DFT results

2H-WS2 (P63/mmc) with 6.25% of the S atoms replaced by Cl (2.3×10²¹ cm⁻³), bulk layered crystal, periodic neutral dopants, undoped r2SCAN+rVV10 lattice, site symmetry 3m, no SOC by r2SCAN on r2SCAN+rVV10 geometries (remark: not checked against measurements; another form is close in energy, and other methods may prefer it; one dopant per cell can't show mixed charge states) → number of conduction electrons per impurity atom 1
F_O-doped TiO2 anatase (I41/amd) at 3.12% O-site occupancy (1.8×10^21 cm^-3), neutral dopants on a regular lattice, r2SCAN cell of the dopant-free crystal, SOC off by LAK on r2SCAN geometries (remark: not checked against measurements) → number of conduction electrons per impurity atom 1
InGaZnO4 in the R3m structure with 11.1% Sb occupancy of the Zn positions (dopant density 1.4×10²¹ cm⁻³), host crystal with unmixed Ga and Zn layers at its undoped r2SCAN lattice constants, regularly spaced neutral dopants on sites with mirror symmetry only, without spin-orbit effects by LAK on r2SCAN geometries (remark: not checked against measurements; another form is close in energy, and other methods may prefer it; one dopant per cell can't show mixed charge states) → number of conduction electrons per impurity atom 1
InGaZnO4 (R3m) with Ta on 11.1% of the Ga sites (1.4×10²¹ cm⁻³), crystal with Ga and Zn in separate layers, periodic array of neutral dopants, at the undoped r2SCAN lattice, site symmetry m, no spin-orbit coupling by HSE06 on r2SCAN geometries (remark: not checked against measurements; another form is close in energy, and other methods may prefer it) → number of conduction electrons per impurity atom 2
Zn2SnO4 (P4122) with 6.25% Hf substitution for Zn (1.5×10²¹ cm⁻³), neutral dopants periodically arranged on sites of symmetry 2 with 6-fold oxygen coordination, undoped lattice constants from r2SCAN, SOC omitted by LAK on r2SCAN geometries (remark: not checked against measurements; another form is close in energy, and other methods may prefer it) → number of conduction electrons per impurity atom 2